First-principles data

Q: What does DD-RSH-CAM give for Ge substituting for As (GeAs) in ZB indium(III) arsenide?
A: The closest germanium–indium distance, charge state 0 is 2.58 angstrom and the off-centre displacement of the Ge atom at charge 0 is 0.01 angstrom.